Computed values

Crystal  Space group  Case  Functional  Remark  Specific surface energy [J/m^2]  experiment
gallium phosphide(110) surface  -  5.8 Å film  CHGNet 0.3.0+D3(BJ) (machine-learned potential)  -  0.73  surface energy = 0.94 J/m² ((110) face, fracture energy, fracture experiments)
Al₂PAs(112̄0) surface  R3m, rhombohedral  17.9 Å film  MS2  doubtful: it includes the strain energy of another functional's geometry  0.95  -
Zr₃Si₂(100) surface  P4/mbm, tetragonal  10.7 Å film  PBE  -  2.24  -
tetragonal Fe2B  I4/mcm  (101) surface, 6.4 Å film  MACE-MPA-0 (machine-learned potential)  -  2.75  -
NaHg(001) surface  Cmcm, orthorhombic  8.0 Å film  PBEsol+D3(BJ)  doubtful: it includes the strain energy of another functional's geometry  0.66  -
LiInTe2  P3m1  (11-20) surface, 9.0 Å film  PBEsol  -  0.23  -
Th₃B₂C₃(110) surface  P2/m, monoclinic  13.0 Å film  PBEsol  -  1.18  -
GaAlO₃(0001) surface  R3̄, rhombohedral  17.7 Å film  PBEsol  -  1.12  -
VPtSi  F-43m  (110) surface, 6.1 Å film  PET-OMat-S (machine-learned potential)  -  1.71  -
HfTa₂Mo₂C₅(110) surface  C2/m, monoclinic  5.9 Å film  MACE-MPA-0 (machine-learned potential)  -  2.71  -
PbSnTe₂(110) surface  P4/mmm, tetragonal  12.7 Å film  r2SCAN  -  0.17  -
Mg₂Sn₂As₃(112̄0) surface  R3m, rhombohedral  6.1 Å film  r2SCAN  doubtful: it includes the strain energy of another functional's geometry  0.54  -
ZrVC2  R-3m  (10-10) surface, 3.6 Å film  r2SCAN  doubtful: it includes the strain energy of another functional's geometry  2.65  -
anatase hafnium oxide(001) surface  I4₁/amd, tetragonal  7.8 Å film  SevenNet-0 (machine-learned potential)  -  1.26  -
C49-titanium disilicide(001) surface  -  5.3 Å film  PBEsol  -  1.94  -
LiAgCl₂(112̄0) surface  R3̄m, rhombohedral  3.7 Å film  PBEsol  -  0.17  -
scandium aluminate(112̄0) surface  R3̄, rhombohedral  5.0 Å film  rigid-ion Morse (force field)  -  2.09  -
Li₂AgPd(110) surface  Fm3̄m, cubic  8.4 Å film  PBE  doubtful: it includes the strain energy of another functional's geometry  0.87  -
titanium nitride(110) surface  -  8.9 Å film  PBE  doubtful: it includes the strain energy of another functional's geometry  2.61  -
hexagonal tungsten disilicide(112̄0) surface  P6₄22, hexagonal  10.0 Å film  r2SCAN  doubtful: it includes the strain energy of another functional's geometry  2.13  -
PbSn₄Se₅(100) surface  I4/mmm, tetragonal  8.5 Å film  PBEsol  -  0.33  -
scheelite-type CaMoO4  I41/a  (001) surface, 5.8 Å film  PET-OMat-S (machine-learned potential)  -  0.35  -
HfZrSi₂(010) surface  Pmc2₁, orthorhombic  15.9 Å film  PET-MAD-S 1.6 (machine-learned potential)  -  2.31  -
Ni2GaSb  Pmn21  (100) surface, 5.5 Å film  PBE  doubtful: it includes the strain energy of another functional's geometry  1.10  -